First-principles data

## Au2CrO6 (Ccce)
r2SCAN+U results
magnetic moment per atom: 0.0 μB/atom

## Ca$_2$ZnBi$_2$ (No. 36)
r2SCAN+rVV10 results
magnetic moment per atom: 0.0 μB/atom

## ErSeI (No. 59)
rev-vdW-DF2 results
remark: 4f moments left out
magnetic moment per atom: 0.0 μB/atom

## ReAl (P4/nmm)
r2SCAN results
magnetic moment per atom: 0.0 μB/atom